TASK run on C interstitial near the interface of SiO2 on both c-plane faces of 4H-SiC (model no. 3), 3.6 Å into the 4H-SiC from interface 2, the C face, (000-1), of 4H-SiC against SiO2, bonded to 1 C + 3 Si at charge +2, bonded to 1 C + 3 Si at charge -2 (remark: one site in one model; the same calculation in HSE06 missed its lab check) finished: thermodynamic transition level ε(+2/+1) relative to the 4H-SiC valence band maximum = 0.60 eV, thermodynamic transition level ε(+1/0) relative to the 4H-SiC valence band maximum = 1.25 eV